First-principles data

a shorted capacitor of polar (Pca21) ZrO2 (001) between W(110) electrodes, 8 cation planes thick, bcc W strained to fit the film, abrupt single-domain model, polarization counted from cubic fluorite, with 1/2 O removed and 1/2 F added for each outermost cation at its top interface, polarized toward the top interface, at the interface that the polarization points away from
functional: r2SCAN+rVV10
remark: not checked against measurements
surface density of contacts between the film's O and the electrode's W: 17.5 per nm²
length of the shortest contact between oxygen in the film and tungsten in the electrode: 2.04 Å
interatomic distance averaged over O(film)···W(electrode) contacts: 2.16 Å
surface density of contacts between the film's Zr and the electrode's W: 28.8 per nm²
length of the shortest contact between zirconium in the film and tungsten in the electrode: 2.98 Å
interatomic distance averaged over Zr(film)···W(electrode) contacts: 3.45 Å